Within HSE06-D3(BJ)//r²SCAN+rVV10, the reaction BH3(g) → BH2* + H* (dissociative adsorption; BH2 goes to the Ge atom and H to the Si atom) at the two atoms of one dimer (bare Si and bare Ge) on 2×1-reconstructed Si(001), otherwise H-terminated (2.36 nm² cell) (remark: not checked against measurements; other bonds change too) is found to have a reaction energy (from the separated reactants to the product) of -2.18 eV.
The N-Ge pair (NO–GeY) in cubic O3Y2 (charge 0, C1 symmetry) was studied in HSE06 at r²SCAN's lattice (remark: the defect has a further local mode, which wasn't calculated), where its bond length N-Ge (at the defect) equals 1.826 Å.
Within HSE06 on r²SCAN geometries, an O atom (bonded to 1 Ga and 2 Zn; 3.89 Å from the defect) at interstitial H (charge -1; as a hydroxyl; nearest metals Ga at 2.3 Å, Zn at 2.3 Å, In at 2.6 Å, Ga at 2.8 Å and Ga at 3.0 Å) in a-InGaZnO (In:Ga:Zn = 1:2:1) (remark: such values missed their lab check; a learned potential made the glass; it may ionize in a larger cell; metals trap two of the electrons, and in HSE06 such forms are almost never as stable as charge +1) is found to have a quadrupole coupling C_Q of ¹⁷O of 5.49 MHz.
An F atom (bonded to C, and to Hf of the surface) of intact adsorbed CF4 on bare monoclinic HfO2(-111) (coverage 0.76 per nm²) was studied in HSE06 ΔSCF on r²SCAN+rVV10 geometries (remark: its lab check passed, but had no case like this), where its core-level F 1s binding energy (from the vacuum level of the adsorbate-free surface, calibrated to one measured line) equals 694.88 eV.
an O vacancy with added NH near the interface of amorphous Al2O3 on amorphous InGaZn4O7 (0.1 Å into the amorphous Al2O3 from interface 1) was studied in DFT-r2SCAN (remark: one site in one model; a nearby site is lower; a lower state of another sort isn't counted; a lower structure may be missing; the passivant doesn't stay bonded at the defect; not checked against measurements), where its binding energy (positive if bound) relative to a free NH radical (Fermi level at mid-gap of amorphous InGaZn4O7) equals 3.15 eV and its binding energy (positive if bound) relative to a free NH radical (Fermi level at the CBM of amorphous InGaZn4O7) equals 4.47 eV.
Within ωB97M-V//r²SCAN+rVV10, the reaction O-H* + MoO2Cl2 → O-MoO2Cl* + HCl at a full inhibitor layer of isopropanol (bound by iPrOH + OH* → C3H7O* + H2O; 3.6 per nm²) on a-Al2O3 with a surface OH coverage of 7.2 per nm² (1.11 nm² cell) (remark: not checked against measurements; one patch of a glass that a learned potential made; the slab has a lower form) is found to have a transition-state energy (relative to the separated reactants) of 0.03 eV, an activation barrier (from the adsorbed state) of 0.69 eV, a reaction energy (from the separated reactants to the adsorbed products) of -0.18 eV and a reaction energy (from the separated reactants to the separated products) of 0.00 eV.
Within ωB97X-D3(BJ), gaseous AlMe2(tBu) (name: (tert-butyl)dimethylaluminium) is found to have a shortest Al-C distance (center to ligand) of 1.956 Å, a longest Al-C distance (center to ligand) of 1.970 Å, a smallest C-Al-C angle of 119 degrees and a largest C-Al-C angle of 123 degrees.
Within r²SCAN + Boltzmann transport with a constant mean free path, YPd2Si2 in I4/mmm (r2SCAN structure) (remark: not checked against measurements) is found to have a transverse orbital magnetoresistance Δρ/ρ (averaged over three axes, with field times mean free path at 100 T nm) of 0.76 %, a transverse orbital magnetoresistance Δρ/ρ (averaged over three axes, with field times mean free path at 1000 T nm) of 23 %, a longitudinal orbital magnetoresistance Δρ/ρ (averaged over three axes, with field times mean free path at 100 T nm) of 0.29 % and a longitudinal orbital magnetoresistance Δρ/ρ (averaged over three axes, with field times mean free path at 1000 T nm) of 12 %.
The reaction Hf(NEtMe)4 → C12H31HfN4* + H* (by C-H scission; Hf(NEtMe)4 = tetrakis(ethylmethylamido)hafnium) at a full inhibitor layer of butanethiol (bound by BuSH → C4H9* + S* + ½ H2; 2.7 per nm²) on clean W(110) surface (1.48 nm² cell) was studied in rev-vdW-DF2//r²SCAN+rVV10 (remark: not checked against measurements; the inhibitors move aside, over an unknown barrier), where its transition-state energy (relative to the separated reactants) equals 0.19 eV and its shift of the transition-state energy by the inhibitor (inhibited less uninhibited surface, each at its best site) equals 3.02 eV.
the gas-phase reaction Si(CH3)3(N(CH3)2) + Si(NH2)4 → Si(CH3)3(NH2) + Si(NH2)3(N(CH3)2) (second reactant: a molecular model of an amino group; surface modeled: silicon nitride) was studied in PW6B95-D3(BJ)//ωB97X-D3(BJ) (remark: not checked against measurements), where its reaction enthalpy at 298 K equals 1.9 kJ/mol.
Within ωB97M-V//ωB97X-D3(BJ), the gas-phase dissociative electron attachment e⁻ + nPrOH → CH3CH2CH2O⁻ + H (parent molecule: 1-propanol) (remark: not checked against measurements) is found to have a thermochemical threshold energy at 0 K of 2.70 eV.
A surface Ni atom (bonded to 4 Si, and to F of the adsorbate; 0.1 Å above the adsorbate-free surface's top heavy atom) beside intact adsorbed MoF6 on pristine (010) facet of Pnma NiSi (smallest lattice constant b) (coverage 0.89 per nm²) was studied in r²SCAN ΔSCF on r²SCAN+rVV10 geometries (remark: its lab check passed, but had no case like this; the thin slab distorts; the surface is metastable, as it has a lower form; partly dissociated, with a bond stretched by over 18%; its calibration, in a metal, may not carry over; at best metastable, as a reacted form is lower), where its core-level Ni 2p3/2 binding energy (from the Fermi level, calibrated to one measured line) equals 852.76 eV.